Calculated properties

Task: estimate the LDA result for TiMoN2 (P63/mmc) (-2% biaxial strain in the (0001) plane).
Answer: density of states within about 0.2 eV of the Fermi energy 0.331 states/eV per atom, strain energy 18.63 meV per atom and average of the two in-plane principal stresses (tension taken as positive) -16.26 GPa